DFT results

We ran HSE06 hybrid DFT on Cu3Ge (I4/mmm) and found that its density of electronic states g(E) within roughly 0.2 eV on either side of the Fermi level is 0.196 states/eV per atom and its Fermi velocity averaged over the Fermi surface is 10.79 10⁵ m/s.

When a neutral Hf-on-Ti antisite (HfTi) (site 1 of 2) in HfO₈SiTi₂ (Cmm2, No. 35) (48-atom cell, from the pure elements) is calculated with r2SCAN meta-GGA, the formation energy E_f is -1.06 eV.

When a substitutional Pb impurity at the Zr site (PbZr) in 1T-zirconium ditelluride (1 in 9) is calculated with rVV10, the density of electronic states g(E) within roughly 0.4 eV on either side of the Fermi level is 0.393 states/eV per atom.

We ran HSE06 hybrid DFT on Ge substituting for As (site 2 of 5) in In2Ga2BAs5 (Cm) (1 in 15) and found that its computed width of the largest electronic gap close to EF is 0.640 eV and its computed gap between the highest occupied and lowest unoccupied levels is 0.000 eV.

When Na₂SSbScSe₃ (Pm, No. 6) is calculated with HSE06 hybrid DFT, the computed electronic band gap is 1.90 eV.

When P substituting for C (next to 3 Ta and 3 Ti) in Ti2TaAlC2 (P-3m1) (1 in 16) is calculated with GGA-PBEsol, the density of electronic states g(E) within roughly 0.4 eV on either side of the Fermi level is 0.344 states/eV per atom.

When a (101)-oriented surface of Au₃BiMg₂ (P4/mmm, No. 123) (9.5 Å film) is calculated with r2SCAN meta-GGA, the density of electronic states g(E) within roughly 0.2 eV on either side of the Fermi level is 0.400 states/eV per atom.

When a (110)-oriented surface of Au₅Ti₃ (P4/mmm, No. 123) (4.8 Å film) is calculated with HSE06 hybrid DFT, the computed electronic band gap is 0.00 eV.

We ran r2SCAN meta-GGA on a (11-20)-oriented surface of AlAsGaSb (R3m, No. 160) (4.2 Å film) and found that its CBM depth below vacuum is 3.65 eV.

We ran r²SCAN+rVV10 on a substitutional Ir impurity at the Co site (IrCo) (next to 4 Al and 4 Co) in AlCo₃ (Fm-3m, No. 225) (1 in 24) and found that its density of electronic states g(E) within roughly 0.4 eV on either side of the Fermi level is 0.776 states/eV per atom, its spin polarization around the Fermi energy is -58.07 %, its total magnetization of the cell is 37.91 Bohr magnetons and its max. atomic spin moment ms is 2.104 Bohr magnetons.

When a neutral O interstitial in UB2 (P6/mmm) (36-atom cell) is calculated with HSE12s, the density of electronic states g(E) within roughly 0.4 eV on either side of the Fermi level is 0.583 states/eV per atom.

When a substitutional Sn impurity at the Cu site (SnCu) in AgCu₂PS₄ (Pmn2₁, No. 31) (1 in 8) is calculated with r2SCAN meta-GGA, the unit cell dimension a is 7.556 Å, the unit-cell parameter b is 6.407 Å, the c is 6.387 Å, the average distance from the impurity site to the 4 nearest atoms is 2.680 Å and the volume change per atom is 4.563 %.